PBEsol ΔSCF on r2SCAN+rVV10 geometries gives a Mo atom (bonded to 2 O and 2 Cl, and to S of the surface) of intact adsorbed MoO2Cl2 on bare zinc-blende ZnS(110) (adsorbed at a surface density of 0.82 × 10¹⁴ per cm²) (remark: its lab check passed, but had no case like this; its calibration, in a metal, may not carry over; less sure, as electrons probably drifted into a level that the hole pulls down; functionals disagree widely; less sure for a transition metal in a compound) a core-level Mo 3d5/2 binding energy (from the vacuum level of the adsorbate-free surface, calibrated to one measured line) of 236.83 eV.

RPBE//rev-vdW-DF2 predicts that *HCOOH → *COOH + *H on Mo(321) predosed with iodine to 5.4 atoms nm⁻² (surface cell area 1.11 nm²) (remark: the layer rearranges into a higher form than its reference, and a lower one may exist; any barrier to entering the layer is left out; no saddle, as the path falls straight to the products) has an energy of the proposed path's top relative to the gas-phase reactant of 0.83 eV.

transition-state theory with Eckart tunneling on PW6B95-D3(BJ)//ωB97X-D3(BJ) predicts that the gas-phase ligand-exchange reaction RhF6 + Zn(C2H5)2 → Rh(C2H5)F5 + Zn(C2H5)F (remark: not checked against measurements; in ωB97M-V at 300 °C it's limited by collisions, so only an upper bound; overstated, as the saddle lies below the reactants; the pair may be trapped as a complex; another path may be far faster) has a log10 of the rate constant in cm³ molecule⁻¹ s⁻¹ (100 °C, high-pressure limit) of -9.6, a log10 of the rate constant in cm³ molecule⁻¹ s⁻¹ (200 °C, high-pressure limit) of -9.6, a log10 of the rate constant in cm³ molecule⁻¹ s⁻¹ (300 °C, high-pressure limit) of -9.5 and a log10 of the rate constant in cm³ molecule⁻¹ s⁻¹ (400 °C, high-pressure limit) of -9.5.

r2SCAN on HSE06 geometries predicts that a Zn dopant on a Sn site in rutile SnO2 (charge -1, spin 1/2, about Cs symmetry, nucleus: Sn with 6 O at 2.02 to 2.09 Å, 4.82 Å from the atom with the most spin, mean of 2 alike) (remark: the isotropic part lacks core polarization) has an isotropic ¹¹⁹Sn hyperfine coupling a of 31.0 MHz and an axial ¹¹⁹Sn hyperfine coupling b (A∥ = a + 2b) of -0.59 MHz.